Computed values

MgHg3SeTe3 (#160) by SOGGA => wavenumber of the lowest-lying optical phonon at the Brillouin zone centre (negative if imaginary) 16.08 cm⁻¹
YRuO3 (Pnma) by HSE => V/N 11.4 Å3/atom
AlClIBr (#1) by HSE06+D3(BJ) => formation energy -1.39 eV atom⁻¹
MnZn2CoSe4 (#111), uniaxially strained by +1.5% along [001] by TM => maximum spin magnetic moment on a single atom 4.141 μB
La4SeO3 (#221) by HSEsol (remark: doubtful: it includes the strain energy of another functional's geometry) => enthalpy of mixing ΔH_mix from the Fm-3m end members LaSe and LaO 374.9 meV atom⁻¹
Zr3C2 (#164) by PET-MAD-S 1.6 (machine-learned potential) => wavenumber of the lowest-lying optical phonon at the Brillouin zone centre (negative if imaginary) 118.0 cm⁻¹
Zn2PdNi (P4/mmm) by GGA-PBEsol => wavenumber of the lowest-lying optical phonon at the Brillouin zone centre (negative if imaginary) 118.8 cm⁻¹
InSbS4 (#10), uniaxially strained by -1.5% along [010] by HSE06+D3 => V/N 23.2 Å3/atom